With HSE06 hybrid DFT, we obtain for a sheet of GeBi2Te4 [R3m] (1 layer) a calculated minimum direct band gap of 0.900 eV. In the lab, bulk GeBi2Te4 (trigonal, R-3m) shows a band gap of 0.19 eV. Calculations on a 2D sheet of Re3S4Cl [P-1, No. 2] (2 layers) with DFT-LDA yield a calculated minimum direct band gap of 1.320 eV.